Calculated properties

Within EAM (force field), the (110) facet of tetragonal TaNi2 intermetallic [I4/mmm] (d_slab = 4.5 Å) is found to have a surface energy σ of 2.04 J m-2.

The (10-10) facet of trigonal Pb2SnSeTe2 [P-3m1] (d_slab = 7.8 Å) was studied in PBE, where its surface energy σ equals 0.28 J m-2.

Within PET-OMat-S (machine-learned potential), the (11-20) surface of BaZrPI [R3m] (6.1 Å film) is found to have a surface energy σ of 0.42 J m-2.

Within r2SCAN, the (001) facet of cubic disilicon carbide [Fd-3m] (d_slab = 6.1 Å) is found to have a surface energy σ of 0.64 J m-2.

The (100) facet of orthorhombic iron nickel boride (FeNiB2) [Pmn21] (d_slab = 9.2 Å) was studied in MACE-MPA-0 (machine-learned potential), where its surface energy σ equals 2.49 J m-2.

Within PET-MAD-S 1.6 (machine-learned potential), the (100) facet of tetragonal LaSbTe [P4/nmm] (d_slab = 10.9 Å) is found to have a surface energy σ of 0.86 J m-2.

The (001) facet of cubic palladium ditelluride [Pa-3] (d_slab = 9.8 Å) was studied in PBE (remark: doubtful: it includes the strain energy of another functional's geometry), where its surface energy σ equals 0.20 J m-2.

Within r2SCAN, the (110) surface of IrNiCuAl3 [P4mm] (8.4 Å film) (remark: doubtful: it includes the strain energy of another functional's geometry) is found to have a surface energy σ of 1.68 J m-2.

The (110) facet of tetragonal ordered In0.5Al0.5N [I-42d] (d_slab = 5.0 Å) was studied in SevenNet-0+D3(BJ) (machine-learned potential), where its surface energy σ equals 2.00 J m-2.

Within LDA (VWN), the (110) surface of TiNbCN [P4/mmm] (8.7 Å film) (remark: doubtful: it includes the strain energy of another functional's geometry) is found to have a surface energy σ of 1.76 J m-2.

Within PET-OMAD-S (machine-learned potential), the (010) facet of orthorhombic tungsten diphosphide (d_slab = 16.7 Å) is found to have a surface energy σ of 1.45 J m-2.

Within PBEsol+D3(BJ), the (110) facet of chalcopyrite silver aluminum disulfide (d_slab = 4.0 Å) (remark: doubtful: it includes the strain energy of another functional's geometry) is found to have a surface energy σ of 0.70 J m-2.

Within MACE-MPA-0 (machine-learned potential), the (100) surface of CoAuGeSi [Pmn21] (5.4 Å film) is found to have a surface energy σ of 0.95 J m-2.

Within PBEsol, the (11-20) facet of trigonal B3AlN4 [P3m1] (d_slab = 6.7 Å) is found to have a surface energy σ of 1.13 J m-2.

Within r2SCAN, the (001) surface of pyrite-type NiS2 [Pa-3] (11.0 Å film) (remark: doubtful: it includes the strain energy of another functional's geometry) is found to have a surface energy σ of 0.16 J m-2.

Within vdW-DF-cx, the (110) facet of tetragonal hafnium titanium nitride (HfTi2N3) [I4/mmm] (d_slab = 8.7 Å) (remark: doubtful: it includes the strain energy of another functional's geometry) is found to have a surface energy σ of 1.85 J m-2.

The (100) facet of orthorhombic Co3Pd intermetallic [Imm2] (d_slab = 3.9 Å) was studied in PBE (remark: doubtful: it includes the strain energy of another functional's geometry), where its surface energy σ equals 2.40 J m-2.

The (010) facet of orthorhombic lithium palladium oxide (Li2PdO2) [Immm] (d_slab = 3.8 Å) was studied in PBE, where its surface energy σ equals 0.60 J m-2.

Within MEAM (force field), the (11-20) surface of wurtzite AlN [P63mc] (9.3 Å film) is found to have a surface energy σ of 1.78 J m-2.

Within MACE-MPA-0+D3(BJ) (machine-learned potential), the (110) facet of tetragonal CsTlClI [P4mm] (d_slab = 10.2 Å) is found to have a surface energy σ of 0.17 J m-2.

Within PBEsol, the (010) facet of monoclinic Ga3As2Sb [Cc] (d_slab = 10.7 Å) is found to have a surface energy σ of 0.53 J m-2.

Within optB88-vdW, the (100) facet of alpha-zirconium monosilicide [Pnma] (d_slab = 3.5 Å) is found to have a surface energy σ of 2.38 J m-2.

The (010) facet of orthorhombic CoPtGeSi [Pmc21] (d_slab = 18.1 Å) was studied in PBE (remark: doubtful: it includes the strain energy of another functional's geometry), where its surface energy σ equals 1.66 J m-2.

The (10-11) facet of hexagonal nickel monoaluminide [P6/mmm] (d_slab = 4.8 Å) was studied in LDA, where its surface energy σ equals 2.57 J m-2.